DFT results

Q: What does HSE06 give for GeSnSiN4 (Cm) (remark: doubtful: it includes the strain energy of another functional's geometry)?
A: The ΔH_mix relative to GeSi2N4 (R3m) and GeSn2N4 (R3m) is 66.56 meV per atom.